r2SCAN meta-GGA run on GeV2S4 in Fd-3m finished: volume = 18.5 Å³/atom
r2SCAN meta-GGA run on Hf₃Si₈ in Pmn2₁, orthorhombic, spin-paired calculation finished: density = 6.24 g/cm³, cohesive energy = 5.44 eV/atom, states at Fermi level = 0.216 per eV per atom
r2SCAN meta-GGA run on Ga₂PTa₅ in I4/mcm, tetragonal finished: volume = 16.1 Å³/atom
r2SCAN meta-GGA run on aluminum oxide in Pna2₁, orthorhombic finished: bulk modulus = 223 GPa; vs observed: Al2O3 (phase not stated): bulk modulus = 252.1 GPa (adiabatic, ultrasonic)